- Mg<sub>2</sub>Ir<sub>5</sub>AlB<sub>2</sub> [P4/mbm, no. 127], V<sub>Ir</sub><sup>×</sup> center (14-fold site), 40-atom cell: r²SCAN+SOC density of states within about 0.4 eV of the Fermi level 0.266 states/eV per atom
- Sr2MnO3Cl [P4/nmm], (100) surface, 9.6 Å film: r²SCAN+rVV10 work function 3.44 eV
- (100)-oriented FrNa<sub>2</sub>Bi surface [Pmmn, no. 59], 8.2 Å film: HSE06 (remark: doubtful: this k-mesh is coarse for a metal) electron affinity 3.06 eV
- InAlPSb [R3m, no. 160], Ge<sub>In</sub> center (next to 4 Sb), 1 in 8: r²SCAN+D3(BJ) substitution energy 0.79 eV